Calculations on an O atom (bonded to 3 Ga; 3.66 Å from the defect) at an O vacancy (charge +2; the missing O was bonded to 3 Ga; nearest metals Ga at 2.2 Å, Ga at 2.3 Å, Ga at 2.4 Å, Ga at 2.9 Å and Ga at 3.3 Å) in amorphous gallium-zinc oxide (5:1 Ga:Zn) with r2SCAN (remark: not checked against measurements; a learned potential made the glass; without the cell's charged background, about 0.2 eV higher per unit of positive charge; with the core hole its sign may differ) yield an O 1s binding energy shift in the initial-state approximation, relative to the O mean in the pristine film of 0.30 eV and an initial-state ΔBE(O 1s) vs. the same atom without the defect of 0.33 eV. With RPBE, we obtain for a single Mg atom adsorbed at the B step edge (triangular microfacet) of Ru(0001) (remark: the same calculation in r2SCAN+rVV10 missed its lab check on barriers) a hop barrier on the terrace at the top of the step of 0.064 eV, a ledge diffusion barrier, hopping at the foot of the step of 0.260 eV, a step-edge crossing barrier for a downward hop, referenced to the adatom at the upper edge of 0.557 eV and an Ehrlich–Schwoebel barrier for hopping (step-descent saddle energy minus terrace saddle energy) of 0.617 eV. With HSE06, we obtain for interstitial H in non-crystalline Ga-Zn oxide of metal ratio Ga:Zn = 2:1 (remark: a learned potential made the glass; the activation energy is too high, to judge by measurements) a σEm,LR over samples, from the deepest site, q = +1 of 0.15 eV. With optB88-vdW//rev-vdW-DF2, we obtain for NH₃* dissociating to NH₂* + H* on Rh(111) at 2.5 Me-amd/nm² (1.57 nm² cell, Me-amd: N,N'-dimethylacetamidinate) (remark: the same calculation in rev-vdW-DF2 missed its lab check on clean surfaces' barriers) an activation energy (Ea) relative to the adsorbed reactant state of 1.29 eV, a reverse Ea relative to isolated adsorbed products of 1.24 eV and a transition-state energy relative to the gas-phase reactant of 0.42 eV.